Simulation summary

A N dopant on an O site in anatase TiO2 [I41/amd] (charge 0, spin 1/2, about C2v symmetry, nucleus: O with 3 Ti at 1.93 to 1.99 Å, 2.75 Å from the atom with the most spin, mean of 4 alike) was studied in HSE06 (remark: this charge is never the stable one), where its isotropic ¹⁷O hyperfine coupling a equals -10.2 MHz, its axial ¹⁷O hyperfine coupling b (A∥ = a + 2b) equals -5.78 MHz, its quadrupole coupling eQVzz/h of ¹⁷O equals -1.03 MHz, its field-gradient asymmetry η equals 0.67, its net spin on the atom (in its Voronoi cell) equals 0.035 electrons and its net s spin on the atom (in its PAW sphere) equals 0.001 electrons. the water-solvated [Ti(C2H5O2)(OH)3] complex (distorted trigonal bipyramidal, singlet, ligand bound by 1 alcohol O and 1 alcohol OH, protonated at coordinated alcohol O; ligand, in any protonation state: ethylene glycol) was studied in B3LYP-D4/C-PCM with no outer waters, where its highest harmonic wavenumber equals 3806 cm-1. Within ωB97M-V/SMD//B3LYP-D4, the reaction in water in which HF, acting with H3PO4, cleaves the Si–O bond of a Si(OH)3-OSi(OH)3 cluster used to model SiO2 (3 further explicit waters, etchant at 1 mol/L, its parts already together, associative path) (remark: this method missed its lab check) is found to have a Gibbs energy barrier at 25 °C (largest rise from the reactants or any minimum reached first) of 59.7 kJ/mol and a log10 of the Eyring rate per bond in s⁻¹ (25 °C, 1 mol/L of preassociated etchant) of 2.3. a single Cu adatom on the Ru(0001) surface whose outermost layer is one-quarter W was studied in transition-state theory on PBEsol with r2SCAN+rVV10's prefactor (remark: not checked against measurements; the added element's arrangement is assumed; only a scale, as the barrier is under 3 kT), where its rate per path of hopping in the easiest direction (400 °C) equals 1.2e+11 s⁻¹. an unsupported 6-cation-layer (001) slab cleaved from ferroelectric o-ZrO2 (Pca21) (polar axis c, with 1 × (O replaced by NH) on each face per 27 Å² cell, faces named by its polarization as cut) was studied in r2SCAN+rVV10 (remark: not checked against measurements; the film left that phase as it relaxed, and what it became depends on the search), where its change from the bulk in the spacing between cation layers 1 and 2 (counted from the polarization's positive face) equals 4.0 %, its change from the bulk in the spacing between cation layers 2 and 3 (counted from the polarization's positive face) equals 4.3 %, its change from the bulk in the spacing between cation layers 3 and 4 (counted from the polarization's positive face) equals 4.0 %, its change from the bulk in the spacing between cation layers 4 and 5 (counted from the polarization's positive face) equals 4.3 % and its change from the bulk in the spacing between cation layers 5 and 6 (counted from the polarization's positive face) equals 4.0 %. An O atom (bonded to 2 In and 2 Zn; 3.35 Å from the defect) at an O vacancy holding one H (charge -1; as H on metal; the missing O was bonded to 1 In, 1 Ga and 1 Zn; nearest metals Ga at 1.7 Å, Zn at 1.9 Å, Zn at 2.9 Å, In at 3.2 Å and In at 3.6 Å) in low-density amorphous InGaZnO4 (5.24 g/cm³) was studied in r2SCAN (remark: such values missed their lab check; a learned potential made the glass; it may ionize in a larger cell; metals trap two of the electrons, and in HSE06 such forms are almost never as stable as charge +1), where its quadrupole coupling C_Q of ¹⁷O equals -3.15 MHz and its field-gradient asymmetry η equals 0.89. the dissociation of gaseous BOF⁺ into BO and F⁺ was studied in ωB97M-V//ωB97X-D3(BJ) (remark: not checked against measurements), where its dissociation energy at 0 K equals 11.50 eV. The reaction N-SiH2(NEt2)* + H → N-SiH2* + HNEt2 (ligand's removal by a hydrogen atom; following N-H* + SiH2(NEt2)2 → N-SiH2(NEt2)* + HNEt2; the grafted Si is bonded to one NH of the surface) on β-Si3N4(0001), surface coverage 6.0 NH2 nm⁻² and 6.0 NH nm⁻² (1.50 nm² cell) was studied in r2SCAN+rVV10 (remark: not checked against measurements; includes a rearrangement after desorption; the saddle covers only part of the step), where its overall barrier (largest rise from any state to a later one, desorption included) equals 0.42 eV. Within BEEF-vdW on rescaled rev-vdW-DF2 geometries, C penetration into Rh(100) (1.7 C atoms/nm², from its most stable site up to 2.15 Å deep to that 2.15 to 4.3 Å deep) is found to have an overall barrier (without zero-point energy) of 1.63 eV. Within scalar-relativistic ωB97M-V, the B + Na system (two neutral atoms in free space) (lowest electronic state found, relative to the separate atoms) (remark: not checked against measurements) is found to have an interaction energy (2 Å apart) of -0.172 eV and an interaction energy (2.2 Å apart) of -0.646 eV. Within r2SCAN, vacant O site near the boundary between non-crystalline HfO2 and non-crystalline InGa3Zn2O8 (5.5 Å into the amorphous HfO2 from interface 2, total charge 0, reaction: the O vacancy + H2 → 2 H on its cations) (remark: one path at one site in one model; the start was held apart, and is no minimum; the H2 is bound to the site; may include a change elsewhere in the stack; not checked against measurements) is found to have a reaction energy (final less initial state) of -2.13 eV. Within rev-vdW-DF2, O2 adsorbed on Ni/Si-terminated NiSi(111) (remark: this method missed its lab check on binding energies) is found to have a harmonic free energy of adsorption at 10 Pa (200 °C) of -1.95 eV, a harmonic free energy of adsorption at 10 Pa (300 °C) of -1.70 eV and a harmonic free energy of adsorption at 10 Pa (400 °C) of -1.46 eV. Within r2SCAN+rVV10//rev-vdW-DF2, I2* on Al-terminated Al3Ta(110) (remark: the same calculation in rev-vdW-DF2 missed its lab check; some starts fell apart, so it may be short-lived) is found to have an adsorption energy (negative if bound) of -1.51 eV and a formation energy (against HI(g) and H2(g)) of -1.42 eV. The removal of one surface atom as H2O(g) on HF-adsorbed MgO(100) (surface density 17.0 HF nm⁻², no preadsorbed species) (1.41 nm² cell) was studied in RPBE//r2SCAN+rVV10 (remark: not checked against measurements; a rebuilt layer, which a real surface needn't reach; an upper bound), where its removal energy (at the easiest site found, with any ligands taken from the surface) equals 0.16 eV. Within PBEsol, the band of the bend of OH bonded to Si (mixed with the motion of the slab's own bonds; Si-O stretch of OH bonded to Si; 2 modes per cell) at the reacting site before the step O-H* + Ru(EtCp)(dmpd) → O-Ru(EtCp)* + Hdmpd (dmpd = 2,4-dimethylpentadienyl) on hydroxylated α-cristobalite SiO2(101) (single silanols, 4.9 OH/nm²) (1.6 nm² cell) (remark: not checked against measurements) is found to have an infrared intensity (per cell, field normal to the surface) of 11 km/mol. Within ωB97M-V//ωB97X-D3(BJ), gaseous W(OH)3 (name: trihydroxotungsten) (remark: a ground state's spin is unsure) is found to have a W 5d share of the orbital emptied by vertical ionization of 81 %, a O 2p share of the orbital emptied by vertical ionization of 12 % and a root-mean-square radius of the orbital emptied by vertical ionization of 1.3 Å. Within r2SCAN+rVV10, SiF2 adsorbed on fluorinated monoclinic HfO2(-111), with 18.3 F per nm² (coverage 0.76 per nm², intact) (remark: the surface is metastable, as it has a lower form; a bond of the surface opens) is found to have a shortest bond from adsorbate F to surface Hf of 2.18 Å, a shortest bond from adsorbate Si to surface F of 1.92 Å and a largest change in Si-F bond length on adsorption of 0.185 Å. the reaction Ni(dmap)2* → Ni(CH3N(CH3)CHCH(CH3)O)(dmap)* + H* on Si-terminated NiSi2(111) (dmap: 1-dimethylamino-2-propoxide) was studied in harmonic transition-state theory on r2SCAN+rVV10//rev-vdW-DF2 (remark: the same calculation in rev-vdW-DF2 missed its lab check on barriers), where its log10 of the forward rate constant in s⁻¹ (200 °C) equals -8.0, its log10 of the forward rate constant in s⁻¹ (300 °C) equals -4.3, its log10 of the forward rate constant in s⁻¹ (400 °C) equals -1.7, its log10 of the backward rate constant in s⁻¹ (300 °C, per site at unit coverages) equals -21.1 and its log10 of the reaction probability per collision from the gas (300 °C) equals -8.5. Within r2SCAN, tetragonal (P42/nmc) Hf0.5Zr0.5O2 with Fe on 18.8% of the cation sites and compensating vacancies on 4.69% of the O sites (stress-free, one quasi-random Hf13Zr13Fe6O61 cell) (remark: not checked against measurements; the tetragonal cell is distorted, and is tetragonal only on average) is found to have a shortest edge of the pseudocubic cell of 5.066 Å, a middle edge of the pseudocubic cell of 5.094 Å and a longest edge of the pseudocubic cell of 5.153 Å. The reaction [CH3S]* + MoCl5 → Cl* + [CH3S]MoCl4 at a full inhibitor layer of methanethiol (bound by MeSH + OH* → CH3S* + H2O; 4.5 per nm²) on non-crystalline Al2O3 with 7.2 surface OH groups per square nanometer (1.11 nm² cell, gas at 10 Pa) was studied in transition-state theory on HSE06-D3(BJ)//r2SCAN+rVV10 (remark: not checked against measurements; from a constrained structure, not a true saddle; one patch of a glass that a learned potential made; the products lie above the transition state; the slab has a lower form; with estimated vibrations), where its Arrhenius activation energy of the reaction from the adsorbed state (400 °C) equals 0.33 eV, its log10 of the rate constant of the reaction from the adsorbed state in s⁻¹ (400 °C) equals 10.7 and its log10 of the reaction probability per collision (400 °C) equals 0.0. Within r2SCAN + SOC + Boltzmann transport, Li2AgSn [F-43m] (remark: the same calculation in r2SCAN missed its lab check) is found to have a phonon-limited resistivity at 295 K of 9.43 μΩ cm, a phonon-limited resistivity at 373 K of 12.2 μΩ cm and a phonon-limited resistivity at 673 K of 22.6 μΩ cm. Within r2SCAN-D4/SMD//B3LYP-D4 with no outer waters, the reaction [CeF4(H2O)4] + F⁻ ⇌ [CeF5(H2O)2]⁻ + 2 H2O in aqueous solution (remark: the same calculation in ωB97M-V/SMD missed its lab check; the method's mean absolute error on like measurements is 8.8 log units) is found to have a log10 of the binding constant at 25 °C of 18.4. Ti in an interstitial position in ferroelectric LiTaO3 (with the pure elements as reservoirs) was studied in HSE06 (remark: a lower state may be missing; a hybrid suits this metal reservoir poorly; not checked against measurements), where its formation energy with Fermi level at valence band top (charge +2) equals -8.28 eV. Mn_Mo defect in a free-standing 2H-MoSe2 monolayer was studied in r2SCAN+rVV10 (remark: a lower bound, as the guest's own compounds aren't counted; not checked against measurements), where its formation energy when neutral (Mo-rich, with Mn from α-Mn) equals 1.67 eV and its formation energy when neutral (Se-rich, with Mn from α-Mn) equals -0.38 eV. H2O* → OH* + H* on Mo(110) precovered with 6.2 Br/nm² (1.12 nm² cell) was studied in r2SCAN+rVV10//rev-vdW-DF2 (remark: the same calculation in rev-vdW-DF2 missed its lab check on clean surfaces' barriers), where its activation barrier from the adsorbed reactant equals 0.61 eV, its reverse activation barrier from the separately adsorbed products equals 1.89 eV and its energy of the transition state less that on the clean surface, both relative to the gas equals 0.25 eV. zb-AlN:Mg,Si with Mg on 4.17% and Si on 4.17% of cation sites (stress-free, one quasi-random Al44Mg2Si2N48 cell) was studied in LDA (remark: not checked against measurements), where its energy relative to the wurtzite phase equals 52.8 meV per formula unit. Within harmonic transition-state theory on RPBE//rev-vdW-DF2, AlH(CH3)2Cl(a) → AlH(CH3)Cl(a) + CH3(a) at the Al-terminated Al3Ti(110) surface (remark: the saddle is mainly another motion than the bond's breaking) is found to have a log10 of the forward rate constant in s⁻¹ (200 °C) of 9.6, a log10 of the forward rate constant in s⁻¹ (300 °C) of 10.1, a log10 of the forward rate constant in s⁻¹ (400 °C) of 10.4 and a log10 of the backward rate constant in s⁻¹ (300 °C, per site at unit coverages) of 6.4. the gas-phase reaction As(nPr)3 → AsH(nPr)2 + propene was studied in r2SCAN-D4//PBE0-D3(BJ) (remark: not checked against measurements), where its reaction enthalpy at 298 K equals 99.1 kJ/mol. an added Al atom in a-CaMgSi2O6 (mean over cells' lowest sites) was studied in PBEsol on r2SCAN geometries (remark: not checked against measurements; a learned potential made the glass; charge or spin leaves the guest in some cells), where its transition level above valence band (+1/0) equals 3.78 eV. Within LAK on r2SCAN geometries, a Ga atom (neighbours O at 1.87, 1.88 and 1.89 Å; nearest metal Zn at 2.90 Å; 1.75 Å from the defect) with the most spin in its sphere at an O vacancy (charge +1; the missing O was bonded to 2 Ga and 2 Zn; nearest metals Zn at 1.6 Å, Ga at 1.8 Å, Ga at 2.3 Å, Zn at 2.4 Å and Ga at 3.4 Å) in amorphous InGaZnO_x (In/Ga/Zn molar ratio 1/3/2) (remark: a learned potential made the glass; this form is never the stable one in HSE06) is found to have a net s spin on the atom (in its PAW sphere) of 0.119 electrons, a net p spin on the atom (in its PAW sphere) of 0.103 electrons and a net d spin on the atom (in its PAW sphere) of 0.005 electrons. Within HSE06 ΔSCF on r2SCAN geometries, an O atom (neighbours Ga at 1.85 Å (which has 4 O), Ga at 1.88 Å (3 O), Zn at 2.18 Å (5 O); 2.71 Å from the defect) at an O vacancy (charge 0; the missing O was bonded to 3 Ga; nearest metals Ga at 1.5 Å, Ga at 1.9 Å, Ga at 2.5 Å, Ga at 3.1 Å and Ga at 3.5 Å) in non-crystalline Ga-Zn oxide of metal composition Ga:Zn = 5:1 (remark: not checked against measurements; a learned potential made the glass) is found to have a core-level O 1s binding-energy shift (relative to its element's mean in the defect-free film) of -0.41 eV. Zr adatom on free-standing graphene with a H-passivated six-atom pore (one ring missing), one H on each of the 6 rim atoms (where it lands, in a periodic sheet of 72 atoms) was studied in r2SCAN+rVV10, where its work function (on the atom's side) equals 3.57 eV.